DFT results

a-InGaZnO (In:Ga:Zn = 1:3:2), In atom (bonded to 6 O; 2.74 Å from the defect) at interstitial H (charge +1; as a hydroxyl; nearest metals Zn at 2.5 Å, In at 2.5 Å, Ga at 2.5 Å, Zn at 2.6 Å and In at 2.7 Å) by HSE06 on r2SCAN geometries (remark: such values missed their lab check, which had only other elements; a learned potential made the glass) → ¹¹⁵In quadrupolar coupling constant C_Q -212 MHz